Simulation summary

Calculations on a metal with a share of the trapped electrons at an O vacancy holding one H (charge -1; with two electrons trapped on metals) in amorphous In-Ga-Zn oxide (In:Ga:Zn = 3:1:1) with LAK ΔSCF on r2SCAN geometries (remark: not checked against measurements; a learned potential made the glass; without the cell's charged background, about 0.2 eV higher per unit of positive charge; most sites may ionize in a larger cell; some sites include a lasting rearrangement of the glass; most sites are probably less stable than at charge +1) yield an average In 3d chemical shift at 33 indium sites from the mean indium binding energy in the defect-free film of -0.44 eV, a lower end of the range of In 3d binding-energy shifts ΔEb at 33 In sites (zero at the In mean of the film without defects) of -0.98 eV, an In 3d core-level shift (CLS) from the mean In 3d BE of the defect-free film, maximum across the 33 sites that are In of -0.10 eV, a mean shift in In 3d core-electron binding energy (ΔCEBE) across the 7 sites whose first coordination shell is 3 O, measured from the In average in the defect-free film of -0.65 eV, a mean shift in In 3d core-electron binding energy (ΔCEBE) across the 21 sites whose first coordination shell is 4 O, measured from the In average in the defect-free film of -0.41 eV and a mean shift in In 3d core-electron binding energy (ΔCEBE) across the 3 sites whose first coordination shell is 5 O, measured from the In average in the defect-free film of -0.34 eV.